{"formula": "a-In-Zn-O (cation ratio In:Zn = 1:2)", "case": "O atom (bonded to 3 In and 1 Zn; to 2 In and 2 Zn without the defect; 1.91 Å from the defect) at an O vacancy holding two H (charge +2; as one H on metal and a hydroxyl; the missing O was bonded to 1 In and 3 Zn; nearest metals Zn at 1.7 Å, In at 1.9 Å, Zn at 2.2 Å, Zn at 2.7 Å and In at 3.3 Å)", "xc": "r2SCAN", "remark": "such values missed their lab check; a learned potential made the glass", "C_Q(¹⁷O) [MHz]": 2.85, "electric field gradient asymmetry parameter": 0.83}
{"formula": "non-crystalline In–Ga–Zn oxide with [In]:[Ga]:[Zn] = 1:2:1", "case": "O atom (bonded to 1 Ga and 2 Zn; 2.93 Å from the defect) at an O vacancy holding two H (charge +2; as one H on metal and a hydroxyl; the missing O was bonded to 1 In, 1 Ga and 1 Zn; nearest metals Zn at 1.9 Å, Ga at 2.1 Å, In at 2.9 Å, Ga at 3.3 Å and Ga at 3.3 Å)", "xc": "LAK on r2SCAN geometries", "remark": "such values missed their lab check; a learned potential made the glass", "C_Q(¹⁷O) [MHz]": 4.61}